{"formula": "cubic Ta7Si", "sg": "Im-3m", "xc": "r²SCAN", "volume per atom [Å³/atom]": 17.3}
{"formula": "Ag2MnCO2F6", "sg": "C2/m", "case": "(20-1) surface", "xc": "r²SCAN", "E_vac − E_VBM [eV]": 7.08}